## GaFrSSe(100) surface in P-1, film thickness 11.1 Å
HSE06 results
surface energy: 0.32 J/m2

## α′-InAg<sub>3</sub> in Pm-3m, Al<sub>Ag</sub> center, 1/24 substitution
PBEsol results
density of states within about 0.4 eV of the Fermi level: 0.287 states/eV per atom

## BiLaRb<sub>2</sub>Se<sub>4</sub> in P2/m
MVS results
computed widest gap near the Fermi level: 2.436 eV
computed gap between filled and empty levels: 2.436 eV

## PtNi3Al4 in I4/mmm
r2SCAN results
density of states within about 0.4 eV of the Fermi level: 0.412 states/eV per atom

## Ga<sub>2</sub>Zn<sub>2</sub>Ca<sub>2</sub>Sr(11-20) surface in R-3m, film thickness 9.0 Å
HSE06 results
remark: doubtful: it includes the strain energy of another functional's geometry
surface energy: 0.84 J/m2

## Ir<sub>3</sub>Mg in I4/mmm
AM05 results
density of states within about 0.4 eV of the Fermi level: 0.694 states/eV per atom

## CdKCl<sub>3</sub> in Imma, S<sub>Cl</sub> center (4-fold site), 1/18 substitution
MS0 results
computed widest gap near the Fermi level: 1.396 eV
computed gap between filled and empty levels: 1.396 eV

## GeSiC in P1, As<sub>Ge</sub> center (site 3 of 4), 1/8 substitution
HISS results
density of states within about 0.4 eV of the Fermi level: 0.049 states/eV per atom

## AlFe<sub>4</sub>Si<sub>3</sub> in P4/mmm, Zn<sub>Al</sub> center, 1/4 substitution
r2SCAN+SOC results
substitution energy: 1.55 eV

## NbScO<sub>4</sub>(110) surface in C2/m, film thickness 7.4 Å
HSE06 results
surface energy: 0.67 J/m2

## Fe<sub>8</sub>Mn(110) surface in I4/mmm, film thickness 11.8 Å
HSE06 results
density of states within about 0.2 eV of the Fermi level: 0.511 states/eV per atom
spin polarisation near the Fermi level: -61.64 %
largest spin moment on one atom: 3.392 μB

## rhombohedral NbKO<sub>3</sub> in R3m, Pb<sub>K</sub> center, 1/7 substitution
PBEsol results
computed widest gap near the Fermi level: 1.714 eV
computed gap between filled and empty levels: 0.000 eV

## Zr4NbPd3 in P4/mmm, (110) surface, 4.8 Å film
PBEsol results
work function: 3.87 eV

## PdBaO<sub>3</sub> in C2/m
r2SCAN results
bulk modulus: 84 GPa

## Ga<sub>3</sub>In<sub>5</sub>As<sub>8</sub> in Pm, Sn<sub>As</sub> center (site 4 of 8), 1/16 substitution
TM results
remark: doubtful: the moment doesn't fit the electron count, so bands are partly filled on this k-mesh
computed gap between filled and empty levels: 0.000 eV

## Pt<sub>2</sub>SnO<sub>6</sub>, 2D sheet
revTPSS results
ionization energy: 7.03 eV